Computed values

Formula; Symmetry; System; Functional; Remark; Result
rock-salt TiC; Fm-3m; +1% uniaxial strain along [110]; DFT-LDA; -; calculated band gap 0.0 eV
Hf2MnPt9; P4/mmm; -; BEEF-vdW; -; atomic volume 16 Å3/atom
Ga3Al3As2Sb4; P3m1, No. 156; -; PET-OMAD-S (machine-learned potential); -; bulk modulus 53 GPa
Ba2RuZnO6; Fm-3m, No. 225; -; BEEF-vdW; not the ground state; ΔH_f -1.9 eV atom⁻¹